Simulation summary

With r2SCAN with HSE06 band edges + a hydrogenic model with r2SCAN's band mass, we obtain for N on Se's site in zinc-blende ZnSe (space group F-43m) (remark: the host's gap may be too narrow; this method missed its lab check) a transition level above valence band (0/-1) of 0.11 eV and a transition level below conduction band (0/-1) of 2.31 eV. Experimentally, ZnSe (F-43m) has a defect level above the valence band of 100 meV, or 0.1 eV (for N, acceptor) and a defect level above the valence band of 112 meV (for N, acceptor, approximate, photoluminescence).
Calculations on amorphous SiBCN with 8% H and one added Cu atom (averaged over the lowest-energy site in each cell) with PBEsol on r2SCAN geometries (remark: not checked against measurements; the glass is a bond-switching model; the guest binds to a flaw of the glass in some cells; a charge between them is left out, as it didn't stay on the guest) yield a transition level above valence band (+1/-1) of 0.90 eV.
Calculations on Sb(S) in 2H-MoS2 (space group No. 194) with r2SCAN+rVV10 with HSE06 band edges + a hydrogenic model with r2SCAN's band mass (remark: this method missed its lab check) yield a transition level above valence band (0/-1) of 0.09 eV and a transition level below conduction band (0/-1) of 1.39 eV.
Calculations on an extra Mg atom in amorphous Al2O3 (mean over cells' lowest sites) with PBEsol on r2SCAN geometries (remark: not checked against measurements; a learned potential made the glass; charge or spin leaves the guest in some cells; a charge between them is left out, as it didn't stay on the guest) yield a transition level above valence band (+2/0) of 3.07 eV.
With r2SCAN+rVV10 with HSE06 band edges, we obtain for Sb(Se) in monoclinic As2Se3 (occupying 4e with 2 As neighbours at an average 2.45 Å) (remark: a charge may not be stable; this method missed its lab check) a transition level above valence band (+3/+1) of 0.05 eV and a transition level below conduction band (+3/+1) of 1.95 eV.
Calculations on Si on N's site in GaAl7N8 (space group Cm) (an ordered alloy, on the 2a site with 3 Al + 1 Ga neighbours at a mean 1.91 Å) with DD-RSH-CAM (remark: this method missed its lab check) yield a transition level above valence band (+2/+1) of 1.96 eV, a transition level below conduction band (+2/+1) of 4.02 eV, a transition level above valence band (+1/0) of 2.52 eV, a transition level below conduction band (+1/0) of 3.47 eV, a transition level above valence band (0/-1) of 3.30 eV and a transition level below conduction band (0/-1) of 2.68 eV.
With DD-RSH-CAM, we obtain for Sb on Se's site in 2H-WSe2 (space group P63/mmc) (remark: may be too deep; this method missed its lab check) a transition level above valence band (0/-1) of 0.17 eV and a transition level below conduction band (0/-1) of 1.33 eV.
Calculations on K on Si's site in alpha-Si3N4 (space group P31c) (on the 6c site with 4 N neighbours at a mean 1.74 Å) with hybrid DFT (HSE06) (remark: the host's gap may be too narrow) yield a transition level above valence band (0/-1) of 1.20 eV, a transition level below conduction band (0/-1) of 4.93 eV, a transition level above valence band (-1/-3) of 3.35 eV and a transition level below conduction band (-1/-3) of 2.78 eV.
Calculations on Tc on Al's site in wurtzite AlN (space group P63mc) (in its lowest form at each charge) with hybrid DFT (HSE06) (remark: not checked against measurements) yield a transition level above valence band (+2/+1) of 1.84 eV, a pressure coefficient of the transition level's height above the valence band (+2/+1) of -4 meV/GPa and a pressure coefficient of the transition level's depth below the conduction band (+2/+1) of 48 meV/GPa.
Calculations on interstitial F next to interstitial F in diamond cubic Si (space group Fd-3m) (in its lowest form at each charge) with hybrid DFT (HSE06) (remark: the pair may not be bound) yield a transition level above valence band (+2/0) of 0.01 eV, a pressure coefficient of the transition level's height above the valence band (+2/0) of -36 meV/GPa and a pressure coefficient of the transition level's depth below the conduction band (+2/0) of 18 meV/GPa.
Calculations on the B(C)–B(C) center in zincblende SiC (most stable configuration of each charge state) with DFT (r2SCAN) (remark: not checked against measurements) yield a transition level above valence band (0/-1) of 0.80 eV, a pressure coefficient of the transition level's height above the valence band (0/-1) of 6 meV/GPa and a pressure coefficient of the transition level's depth below the conduction band (0/-1) of -9 meV/GPa.
With hybrid DFT (HSE06), we obtain for substitutional N on the O site in amorphous In-Ga-O (In:Ga = 1:1) (at an O position whose bonds measured 1.82 and 2.01 Å to Ga and 2.16 and 2.20 Å to In before the defect was created) (remark: a learned potential made the glass; not checked against measurements, and a related check on crystals missed; one site in one model; includes a lasting rearrangement of the glass) a transition level above valence band (+1/-1) of 2.41 eV.